Relaxed structures from a DFT study of interstitial In near the interface of amorphous Al2O3 on amorphous InGa3Zn2O8

They can include metastable forms and reference structures, such as a clean host or a free molecule. Learned potentials proposed many of the starting structures, and made any amorphous part.

A periodic cell (Al52Ga30In11O158Zn20, charge +3), relaxed in r2SCAN:
271
Lattice="11 0 0 0 11 0 0 0 25.3497" pbc="T T T"
Ga 8.326 3.817 0.214
O 7.809 9.348 0.208
In 2.518 3.859 0.35
O 0.278 9.872 0.298
Zn 7.267 0.227 0.556
Zn 3.622 0.663 0.641
O 5.66 7.165 0.841
Ga 5.545 5.185 0.945
Ga 9.541 9.078 0.902
Ga 3.329 7.251 1.007
O 3.676 5.412 1.14
O 5.818 3.167 1.202
O 8.847 5.42 1.153
In 10.872 6.143 1.187
O 1.445 7.658 1.223
O 3.014 2.294 1.635
O 0.381 0.983 1.718
O 8.988 2.815 1.651
Zn 10.94 2.863 1.683
O 3.274 10.194 1.817
Zn 1.471 9.62 1.883
O 6.293 0.377 2.219
O 8.982 10.447 2.159
O 9.849 7.748 2.318
O 0.605 4.515 2.441
Ga 6.156 2.128 2.634
Zn 8.242 6.461 2.709
O 3.846 7.805 2.741
O 6.003 5.463 2.793
Ga 10.329 0.273 3.035
Ga 5.579 7.284 3.125
O 7.219 8.023 3.131
Zn 8.675 3.827 3.202
Ga 2.943 2.007 3.397
Ga 3.825 9.964 3.523
In 7.297 10.029 3.486
O 0.412 9.775 3.612
O 4.726 2.539 3.869
Zn 4.755 4.604 3.922
Ga 10.652 8.065 3.943
O 7.371 2.506 3.993
Ga 1.227 4.859 4.128
O 2.763 0.419 4.232
O 0.924 6.749 4.194
O 10.135 1.661 4.26
O 8.756 5.349 4.288
Zn 2.846 7.167 4.356
O 5.415 9.903 4.426
O 1.872 3.013 4.502
O 3.086 5.224 4.717
O 5.141 7.267 5.048
O 8.596 10.697 5.007
O 2.995 8.959 5.056
Ga 8.427 1.559 5.221
Zn 1.573 10.25 5.197
Zn 0.563 1.957 5.397
Ga 5.58 2.497 5.568
O 5.914 4.32 5.616
O 9.948 8.035 5.631
Ga 4.704 8.9 5.939
O 0.594 4.689 5.998
In 7.793 5.153 6.116
O 6.784 1.296 6.257
Zn 4.888 5.989 6.39
O 8.864 2.932 6.487
In 2.581 3.926 6.541
Zn 10.929 6.54 6.451
O 4.109 2.459 6.725
In 9.162 9.617 6.734
O 0.598 10.304 6.815
O 4.618 10.492 7.004
O 0.949 2.454 7.239
Ga 10.383 3.796 7.209
O 7.135 9.176 7.252
O 9.458 5.485 7.374
Ga 6.399 10.851 7.402
O 6.468 6.082 7.586
O 1.383 7.123 7.6
O 3.796 5.138 7.737
O 4.301 8.06 7.727
Zn 1.372 0.662 7.984
Ga 0.913 8.808 7.986
O 8.841 0.278 8.105
Ga 4.459 1.918 8.435
In 8.027 2.233 8.514
O 10.13 8.917 8.579
Ga 3.928 9.783 8.63
Zn 3.007 6.739 8.719
O 6.131 1.165 8.765
In 6.233 7.851 8.797
O 3.144 0.763 8.89
Ga 5.512 4.852 8.898
O 9.877 3.368 9.005
O 7.205 4.058 9.069
O 2.163 9.465 9.113
Zn 8.769 5.283 9.265
O 5.521 9.698 9.65
O 4.596 3.294 9.657
O 0.327 0.625 9.771
O 1.841 4.257 9.848
Ga 9.593 10.906 9.797
O 4.927 6.319 9.905
O 7.862 7.15 9.925
Ga 9.522 7.939 10.022
In 0.507 2.695 10.068
O 10.238 6.298 10.284
Zn 2.247 0.056 10.534
O 8.309 1.168 10.519
Zn 6.16 0.306 10.589
Ga 3.228 3.464 10.845
O 2.425 7.028 10.775
O 9.627 9.498 11.073
In 0.905 5.603 11.209
O 2.179 1.935 11.348
O 3.285 9.809 11.502
Ga 4.281 6.502 11.691
Zn 7.686 6.312 11.777
In 9.016 2.568 11.894
O 10.848 3.639 11.885
O 5.246 1.049 12.097
O 3.584 4.747 12.089
Ga 2.254 8.437 12.055
O 8.097 4.474 12.156
O 5.958 7.014 12.332
O 10.321 1.092 12.876
Ga 1.165 1.365 12.9
Ga 9.782 9.098 12.91
O 8.373 7.886 12.992
O 0.581 8.322 12.96
Zn 4.235 10.52 13.031
O 3.484 7.539 13.127
O 0.674 5.644 13.277
Ga 6.091 1.923 13.431
O 2.069 10.929 13.512
Ga 6.611 8.233 13.564
O 7.952 2.068 13.673
O 5.958 3.719 13.726
Al 0.123 4.066 13.803
Zn 4.098 4.229 13.822
O 6.151 10.039 13.787
Al 7.761 4.152 13.873
O 1.337 2.789 13.965
Al 0.694 7.07 14.28
O 9.494 4.006 14.527
O 9.672 10.031 14.48
Ga 9.43 0.939 14.64
O 7.458 5.66 14.8
Al 3.729 7.527 14.951
O 5.43 1.389 15.131
O 4.176 5.736 15.1
O 5.761 7.633 15.148
O 3.463 9.378 15.126
Al 2.043 10.482 15.204
O 2.051 6.85 15.318
O 10.304 7.301 15.294
Al 6.383 10.884 15.356
O 3.256 3.464 15.511
Al 5.853 5.816 15.692
Al 8.75 6.527 15.74
Al 1.475 2.549 15.789
O 0.78 4.314 15.78
O 8.001 0.377 15.894
O 10.544 1.925 15.868
Al 2.484 5.16 15.871
O 2.293 0.999 16.028
Al 9.967 9.002 16.002
O 0.704 9.649 16.038
O 8.279 8.247 16.111
Al 4.757 2.743 16.195
Al 9.835 3.593 16.362
O 5.826 4.144 16.511
O 5.766 9.816 16.58
Al 6.639 8.24 16.786
Al 4.107 9.385 16.829
O 8.133 2.879 16.923
O 9.014 5.196 16.902
O 4.023 7.661 17.006
O 6.719 6.399 17.211
Al 7.361 4.419 17.381
Al 7.997 1.226 17.474
O 2.596 5.304 17.611
O 2.903 10.241 17.635
O 4.339 1.977 17.679
O 1.587 2.608 17.753
Al 1.168 9.641 17.786
Al 2.714 1.07 17.922
O 10.234 9.139 18.076
O 10.367 3.494 18.185
Al 2.882 6.972 18.168
O 6.576 0.643 18.337
O 1.444 7.979 18.259
Al 1.261 4.342 18.401
O 9.414 0.834 18.456
Al 10.967 1.83 18.532
O 6.923 8.552 18.508
O 0.946 0.243 18.57
O 0.191 5.739 18.608
Al 9.535 5.064 18.974
Al 7.32 6.845 18.966
Al 10.813 7.443 18.98
O 7.588 4.784 19.096
O 9.066 6.874 19.091
Al 5.18 1.577 19.222
Al 9.516 10.274 19.333
Al 6.435 10.082 19.412
O 4.764 9.363 19.611
O 3.436 0.957 19.676
O 3.527 6.794 19.777
O 6.025 2.915 20.139
O 1.975 4.246 20.092
O 6.031 6.45 20.119
O 0.533 1.919 20.241
O 8.031 10.128 20.231
Al 1.057 0.167 20.467
Al 6.214 4.701 20.534
O 5.757 0.462 20.627
Al 4.963 7.848 20.624
O 2.169 9.747 20.589
O 9.864 4.697 20.69
O 0.246 7.497 20.699
Al 3.842 10.486 20.664
O 10.515 10.325 20.753
Al 3.02 5.503 20.851
Al 1.384 3.024 21.255
O 4.452 4.616 21.424
Al 6.654 1.805 21.474
Al 1.792 8.153 21.536
Al 0.119 5.821 21.557
O 6.296 8.644 21.588
O 1.871 6.256 21.948
O 3.658 8.18 21.892
Al 7.692 9.579 21.883
O 8.33 2.336 21.962
O 7.253 4.87 22.034
Al 8.936 4.195 22.144
O 2.764 2.431 22.25
O 1.071 0.412 22.266
O 0.508 3.983 22.406
O 3.984 10.913 22.484
Al 4.213 3.36 22.647
Al 10.697 10.172 22.576
O 9.172 9.044 22.705
O 5.7 2.423 22.841
O 9.855 6.006 22.798
O 7.192 0.093 22.857
Al 2.551 0.806 23.031
O 0.886 8.832 23.044
Al 6.623 5.747 23.444
Al 8.542 1.367 23.462
O 5.058 6.397 23.547
Al 9.29 7.461 23.53
Al 4.237 7.901 23.504
Al 5.457 10.764 23.487
O 10.032 0.463 23.882
O 9.314 3.72 23.941
O 7.627 7.093 24.03
Al 0.07 3.955 24.067
O 5.415 9.12 24.166
O 4.111 3.435 24.414
O 2.169 0.533 24.694
Al 5.777 2.591 24.747
O 2.912 8 24.674
O 6.668 4.538 24.801
Al 1.084 8.375 24.78
O 5.259 0.805 24.924
O 7.591 1.927 24.867
O 0.947 5.147 25.022
O 10.291 7.697 24.988
O 0.584 2.594 25.083
Al 6.61 8.148 25.062
Al 0.452 0.732 25.212

A periodic cell (Al52Ga30In11O158Zn20, charge +3), relaxed in r2SCAN:
271
Lattice="11 0 0 0 11 0 0 0 25.3497" pbc="T T T"
Ga 8.364 3.843 0.222
O 7.868 9.371 0.229
O 0.253 9.917 0.256
In 2.526 3.929 0.398
Zn 3.596 0.72 0.639
Zn 7.571 0.328 0.664
Ga 5.568 5.199 0.945
O 5.862 7.171 0.938
Ga 9.585 9.078 0.914
Ga 3.247 7.321 1.032
O 3.708 5.508 1.126
O 5.789 3.173 1.207
O 8.917 5.413 1.164
In 10.917 6.167 1.194
O 1.417 7.739 1.209
O 9.001 2.763 1.609
O 2.987 2.33 1.653
Zn 10.956 2.878 1.685
O 3.255 10.136 1.668
O 0.388 0.979 1.768
Zn 1.398 9.83 1.873
O 6.302 0.359 2.132
O 9 10.549 2.114
O 0.761 4.502 2.339
O 9.85 7.772 2.334
Ga 6.021 2.076 2.619
O 3.912 7.851 2.723
O 5.996 5.427 2.82
Zn 8.312 6.385 2.77
Ga 5.647 7.264 3.011
Ga 10.274 0.393 3.145
Zn 8.697 3.601 3.265
O 7.289 7.952 3.311
Ga 2.789 2.03 3.419
Ga 3.819 9.911 3.37
In 7.313 9.993 3.384
O 0.357 9.838 3.594
O 4.622 2.513 3.879
Zn 4.767 4.532 3.915
O 1.031 6.757 3.946
Ga 10.746 8.065 3.934
O 7.223 2.432 4.002
O 2.819 0.367 4.091
Ga 1.257 4.863 4.079
O 9.959 1.855 4.284
O 8.768 5.181 4.278
O 5.414 9.962 4.291
Zn 2.894 7.168 4.354
O 1.729 2.97 4.554
O 3.136 5.201 4.755
O 8.64 10.665 4.9
O 2.998 8.976 5.021
O 5.098 7.298 5.087
Zn 1.59 10.334 5.091
Ga 8.264 1.478 5.24
Ga 5.492 2.383 5.562
O 10.105 8.002 5.649
O 5.865 4.218 5.691
Zn 10.723 2.896 5.784
O 0.523 4.697 5.841
Ga 4.777 8.999 5.756
In 7.808 4.952 6.111
O 6.628 1.088 6.213
Zn 4.777 5.911 6.299
O 8.745 2.85 6.51
In 2.454 3.834 6.475
Zn 10.702 6.298 6.572
In 9.071 9.527 6.613
O 0.561 10.341 6.676
O 4.036 2.407 6.772
O 7.066 9.062 7.105
O 4.586 10.208 7.128
O 0.97 2.441 7.408
O 9.118 5.718 7.461
O 1.235 7.061 7.529
O 6.297 5.998 7.593
Ga 6.364 10.732 7.581
Zn 1.626 0.595 7.657
Ga 0.804 8.79 7.724
O 3.644 5.101 7.761
O 8.641 0.183 8.055
In 8.024 2.229 8.436
Ga 4.431 1.857 8.469
O 4.245 7.838 8.468
O 10.07 8.979 8.503
Ga 5.308 4.857 8.702
Zn 2.716 6.692 8.703
In 6.33 7.807 8.716
O 6.126 1.231 8.758
O 3.16 0.652 8.887
O 1.974 9.474 8.923
Ga 3.878 9.631 8.861
Ga 0.309 2.728 9.129
O 6.974 3.935 9.254
Zn 8.828 5.191 9.26
O 9.603 3.265 9.512
O 5.745 9.775 9.534
O 0.164 0.884 9.679
Ga 9.57 10.848 9.674
O 4.45 3.201 9.77
O 1.555 3.928 9.821
O 7.897 7.174 9.923
Ga 9.59 7.916 9.937
O 10.28 6.28 10.255
Zn 1.828 10.996 10.277
O 5.277 5.726 10.352
Zn 6.41 0.243 10.576
O 8.261 1.009 10.553
Ga 2.933 3.251 10.847
O 2.436 6.837 10.769
O 9.764 9.474 11.007
In 6.05 3.921 11.222
In 0.809 5.401 11.236
O 3.108 9.784 11.182
O 2.374 1.625 11.49
In 9.285 2.481 11.663
Ga 4.211 6.452 11.742
Zn 7.658 6.525 11.78
O 5.349 1.133 11.961
O 7.994 4.494 12.013
Ga 2.223 8.389 11.953
O 10.917 3.627 12.09
O 3.546 4.539 12.056
O 5.895 7.191 12.33
Zn 3.721 0.17 12.406
O 10.323 0.989 12.856
Ga 1.114 1.371 12.873
O 0.603 8.318 12.924
Ga 9.825 9.133 12.868
O 8.386 7.945 12.981
O 3.397 7.517 13.093
O 5.914 3.576 13.334
O 0.816 5.635 13.311
Ga 6.244 1.667 13.457
O 2.069 10.899 13.477
O 8.047 2.15 13.587
Ga 6.623 8.406 13.554
Zn 4 4.059 13.824
Al 7.888 4.074 13.793
O 6.502 10.235 13.814
Al 0.217 4.065 13.867
O 1.422 2.737 13.99
Al 0.769 7.085 14.263
O 9.551 4.064 14.525
O 9.713 10.012 14.476
Ga 9.481 0.91 14.641
O 7.463 5.588 14.688
Al 3.751 7.523 14.913
O 4.207 5.703 14.979
O 5.789 7.648 15.095
O 5.538 1.419 15.164
O 10.342 7.284 15.237
O 3.478 9.316 15.163
Al 2.109 10.443 15.181
O 2.094 6.851 15.354
Al 6.474 10.89 15.446
O 3.3 3.441 15.545
Al 5.878 5.817 15.599
Al 8.786 6.49 15.64
O 10.578 1.938 15.838
Al 1.511 2.509 15.808
O 0.837 4.296 15.765
O 8.091 0.41 15.933
Al 2.519 5.159 15.869
O 2.343 0.962 16.021
Al 10.003 8.969 15.982
O 0.744 9.632 16.016
O 8.307 8.198 16.072
Al 4.799 2.724 16.221
Al 9.856 3.596 16.362
O 5.885 4.122 16.374
O 5.796 9.784 16.581
Al 6.667 8.2 16.762
Al 4.136 9.336 16.835
O 8.163 2.895 16.925
O 9.039 5.204 16.854
O 4.102 7.608 17.018
O 6.732 6.357 17.148
Al 7.382 4.451 17.332
Al 8.05 1.253 17.51
O 2.643 5.281 17.608
O 4.372 1.968 17.694
O 1.621 2.59 17.745
O 2.948 10.212 17.65
Al 1.203 9.626 17.768
Al 2.747 1.035 17.931
O 10.265 9.13 18.057
O 10.4 3.486 18.17
Al 2.922 6.955 18.163
O 1.477 7.961 18.233
O 6.61 0.636 18.318
Al 1.302 4.331 18.405
O 9.458 0.839 18.479
Al 0.007 1.824 18.543
O 6.955 8.52 18.482
O 0.986 0.233 18.557
O 0.222 5.723 18.59
Al 9.562 5.056 18.969
Al 7.351 6.818 18.951
Al 10.847 7.429 18.964
O 7.608 4.789 19.058
O 9.098 6.862 19.072
Al 5.208 1.567 19.235
Al 9.55 10.259 19.329
Al 6.468 10.061 19.391
O 4.802 9.35 19.612
O 3.461 0.942 19.681
O 3.542 6.793 19.781
O 6.038 2.918 20.141
O 2.004 4.241 20.095
O 6.047 6.437 20.092
O 0.58 1.914 20.236
O 8.058 10.108 20.215
Al 1.103 0.156 20.462
Al 6.219 4.701 20.547
O 5.786 0.457 20.614
Al 4.993 7.836 20.628
O 2.209 9.731 20.588
O 9.88 4.694 20.681
O 0.279 7.49 20.68
O 10.554 10.322 20.741
Al 3.883 10.473 20.676
Al 3.036 5.509 20.858
Al 1.413 3.019 21.267
O 4.472 4.641 21.442
Al 6.654 1.805 21.492
Al 1.819 8.149 21.54
Al 0.139 5.82 21.554
O 6.333 8.616 21.586
O 8.334 2.353 21.949
O 3.696 8.159 21.904
Al 7.703 9.587 21.882
O 7.267 4.893 22.036
O 1.887 6.256 21.953
Al 8.947 4.21 22.143
O 1.108 0.415 22.253
O 2.795 2.438 22.258
O 0.522 3.984 22.4
O 4.013 10.903 22.49
Al 10.72 10.191 22.568
Al 4.222 3.394 22.677
O 9.193 9.068 22.699
O 7.189 0.113 22.841
O 5.713 2.466 22.846
O 9.87 6.021 22.778
Al 2.581 0.81 23.037
O 0.903 8.842 23.03
Al 8.544 1.387 23.445
Al 6.659 5.761 23.467
Al 9.325 7.48 23.521
Al 4.271 7.912 23.526
Al 5.469 10.779 23.54
O 5.098 6.412 23.633
O 10.038 0.497 23.852
O 9.324 3.742 23.931
O 7.667 7.113 24.023
Al 0.085 3.974 24.066
O 5.456 9.124 24.192
O 4.115 3.498 24.434
O 2.142 0.566 24.688
O 2.925 8.027 24.668
Al 5.77 2.598 24.761
O 6.705 4.551 24.825
Al 1.094 8.416 24.776
O 5.183 0.869 24.893
O 7.596 1.931 24.856
O 0.972 5.18 24.99
O 10.321 7.708 24.979
O 0.554 2.614 25.096
Al 6.678 8.171 25.078
Al 0.433 0.773 25.204

A periodic cell (Al52Ga30In11O158Zn20, charge +3), relaxed in r2SCAN:
271
Lattice="11 0 0 0 11 0 0 0 25.3497" pbc="T T T"
O 7.811 9.365 0.233
Ga 8.309 3.857 0.266
O 0.24 9.903 0.278
In 2.483 3.894 0.437
Zn 7.331 0.26 0.615
Zn 3.59 0.748 0.695
Ga 5.536 5.187 0.947
O 5.761 7.16 0.895
Ga 9.533 9.104 0.932
Ga 3.264 7.283 1.001
O 3.675 5.471 1.132
O 5.764 3.164 1.212
O 8.874 5.443 1.157
In 10.895 6.169 1.226
O 1.418 7.727 1.205
O 9.026 2.82 1.624
O 0.37 0.994 1.732
O 2.957 2.325 1.747
Zn 10.964 2.878 1.699
Zn 1.436 9.703 1.851
O 3.177 10.397 1.995
O 6.241 0.35 2.248
O 8.953 10.528 2.157
O 9.821 7.773 2.34
O 0.755 4.494 2.351
Ga 6.058 2.112 2.65
O 3.879 7.905 2.672
O 6.011 5.443 2.789
Zn 8.249 6.431 2.765
Ga 5.596 7.281 3.021
Ga 10.272 0.398 3.081
Zn 8.716 3.767 3.229
O 7.235 8.01 3.223
Ga 2.81 2.013 3.516
O 0.339 9.823 3.533
In 7.297 10.025 3.506
Ga 3.838 9.981 3.604
O 4.651 2.538 3.917
O 7.337 2.524 3.911
Zn 4.789 4.606 3.948
O 0.995 6.739 3.91
Ga 10.715 8.039 3.934
Ga 1.252 4.833 4.101
O 10.084 1.811 4.274
O 8.776 5.302 4.3
Zn 2.886 7.117 4.27
O 2.864 0.46 4.524
O 5.426 9.874 4.528
O 1.742 2.957 4.64
O 3.102 5.178 4.698
O 5.056 7.182 4.968
O 2.955 8.918 5.018
O 8.637 10.695 5.011
Ga 8.38 1.577 5.147
Zn 1.392 10.133 5.063
Ga 5.483 2.501 5.599
O 5.94 4.263 5.688
O 10.359 8.219 5.725
Zn 10.892 2.807 5.847
O 0.533 4.726 5.859
Ga 4.646 8.777 5.912
O 6.688 1.221 6.042
In 7.934 4.987 6.205
Zn 4.929 5.934 6.375
O 8.864 2.888 6.458
Zn 2.803 0.728 6.558
In 2.463 4.008 6.591
Zn 10.892 6.396 6.636
In 9.213 9.626 6.763
O 4.04 2.299 6.865
O 1.258 10.495 6.907
O 4.497 10.515 7.01
Ga 6.332 10.86 7.186
O 7.193 9.264 7.279
O 1.173 2.462 7.435
O 1.538 7.072 7.445
O 9.269 5.899 7.458
O 6.465 6.047 7.587
O 3.801 5.117 7.742
O 4.481 8.059 7.676
Ga 1.148 8.81 7.702
O 9.202 0.331 8.085
In 8.21 2.231 8.413
O 10.408 8.952 8.499
O 6.316 1.102 8.631
Ga 4.628 1.884 8.619
Zn 3.058 6.769 8.711
Ga 4.12 9.715 8.703
In 6.406 7.802 8.773
Ga 5.607 4.874 8.88
O 7.285 4.019 9.02
O 2.392 9.164 9.043
Ga 0.523 2.728 9.131
Zn 8.979 5.163 9.201
O 3.58 0.578 9.358
O 9.801 3.247 9.482
O 4.701 3.357 9.678
Zn 1.764 10.817 9.706
O 5.621 9.551 9.79
Ga 9.77 10.936 9.816
O 1.739 3.932 9.884
O 4.974 6.359 9.88
Ga 9.773 7.893 9.892
O 8.036 7.286 9.951
O 0.364 1.023 10.123
O 10.371 6.221 10.277
Zn 6.618 0.116 10.429
O 8.378 0.997 10.527
Ga 3.288 3.502 10.825
O 2.367 7.013 10.76
O 9.943 9.466 11.016
In 0.957 5.39 11.257
Zn 3.863 0.321 11.491
O 2.313 10.241 11.547
In 9.114 2.679 11.607
Ga 4.348 6.607 11.643
Zn 7.818 6.364 11.719
O 5.576 0.901 11.84
O 2.996 2.07 11.901
O 3.491 4.913 12.001
Ga 2.159 8.467 11.973
O 0.04 3.349 12.077
O 8.241 4.524 12.15
In 1.098 1.35 12.317
O 6.061 7.071 12.301
Ga 9.942 9.055 12.883
O 9.924 0.912 12.998
O 3.565 7.753 12.977
O 8.506 7.902 12.971
O 0.586 8.177 12.991
Ga 5.878 1.975 13.241
O 0.591 5.498 13.312
O 7.726 2.082 13.388
Ga 6.764 8.27 13.537
O 5.883 3.773 13.563
Zn 4.04 4.277 13.697
Al 7.761 4.064 13.8
O 6.8 10.177 13.839
Al 0.085 3.9 13.895
O 1.246 10.851 13.861
Ga 8.354 0.366 13.973
O 0.984 2.376 14.182
Al 0.645 6.939 14.286
O 9.44 3.764 14.607
O 9.684 9.988 14.558
Ga 10.858 0.745 14.721
O 7.5 5.613 14.735
Al 3.752 7.565 14.8
O 5.302 1.41 14.983
O 4.203 5.772 14.989
O 5.804 7.675 15.063
O 2.093 6.85 15.208
O 3.459 9.327 15.178
Al 2.103 10.419 15.316
O 3.248 3.478 15.416
O 10.323 7.224 15.383
Al 6.199 10.929 15.387
Al 5.883 5.808 15.586
O 0.845 4.298 15.713
O 7.836 0.442 15.833
Al 2.508 5.19 15.828
Al 8.728 6.476 15.779
Al 1.604 2.578 15.883
O 2.393 0.987 16.065
Al 4.736 2.737 16.132
O 8.289 8.216 16.124
Al 9.989 8.912 16.105
O 0.674 9.672 16.15
O 10.667 1.799 16.265
Al 9.746 3.471 16.423
O 5.828 4.128 16.4
O 5.711 9.781 16.562
Al 6.63 8.222 16.758
O 8.99 5.12 16.905
Al 4.086 9.284 16.889
O 8.087 2.828 17.002
O 4.081 7.574 17.046
O 6.735 6.368 17.133
Al 7.312 4.389 17.37
Al 7.974 1.158 17.467
O 4.402 1.976 17.648
O 2.593 5.283 17.575
O 2.898 10.201 17.647
O 1.68 2.627 17.779
Al 2.76 1.054 17.944
Al 1.18 9.608 17.879
O 10.228 9.081 18.137
O 10.379 3.469 18.192
Al 2.9 6.923 18.184
O 6.56 0.57 18.33
O 1.454 7.931 18.27
O 9.381 0.752 18.449
Al 10.958 1.769 18.42
Al 1.269 4.325 18.417
O 6.893 8.511 18.486
O 0.959 0.23 18.575
O 0.183 5.714 18.594
Al 9.522 5.033 18.947
Al 7.292 6.8 18.952
Al 10.799 7.403 18.991
O 7.543 4.765 19.08
O 9.043 6.835 19.052
Al 5.209 1.56 19.227
Al 6.407 10.031 19.419
Al 9.478 10.231 19.372
O 4.731 9.317 19.605
O 3.456 0.954 19.655
O 3.498 6.759 19.805
O 1.958 4.249 20.111
O 5.993 6.406 20.095
O 0.515 1.917 20.19
O 6.03 2.861 20.196
O 7.993 10.074 20.251
Al 1.024 0.179 20.474
O 5.71 0.407 20.61
Al 6.183 4.657 20.554
Al 4.938 7.81 20.629
O 2.151 9.758 20.587
O 9.834 4.719 20.677
O 0.214 7.479 20.712
Al 3.852 10.486 20.67
O 10.491 10.327 20.773
Al 2.993 5.491 20.897
Al 1.354 2.999 21.243
O 4.431 4.609 21.46
Al 1.764 8.16 21.549
Al 6.642 1.687 21.574
Al 0.095 5.805 21.574
O 6.277 8.575 21.592
O 3.633 8.165 21.9
Al 7.624 9.586 21.924
O 8.314 2.362 21.965
O 7.23 4.887 22.046
O 1.836 6.255 21.979
Al 8.905 4.211 22.112
O 1.041 0.438 22.272
O 2.738 2.429 22.256
O 0.468 3.968 22.39
O 3.952 10.904 22.501
Al 10.65 10.208 22.597
Al 4.181 3.356 22.688
O 9.133 9.069 22.739
O 7.056 0.108 22.796
O 9.824 5.959 22.839
O 5.668 2.429 22.881
Al 2.527 0.807 23.049
O 0.85 8.855 23.038
Al 6.603 5.761 23.457
Al 9.281 7.464 23.541
Al 4.23 7.91 23.51
Al 5.413 10.772 23.537
Al 8.722 1.704 23.573
O 5.035 6.397 23.606
O 10.04 0.548 23.911
O 9.312 3.58 23.938
O 7.616 7.105 24.026
Al 0.082 3.975 24.067
O 5.408 9.115 24.191
O 4.064 3.438 24.457
O 2.16 0.531 24.72
O 2.894 8.042 24.668
Al 5.74 2.576 24.772
O 6.677 4.553 24.821
Al 1.05 8.403 24.772
O 7.557 1.941 24.903
O 5.206 0.813 24.965
O 0.929 5.188 25.008
O 10.28 7.707 24.996
O 0.61 2.622 25.085
Al 6.626 8.162 25.078
Al 0.446 0.763 25.229
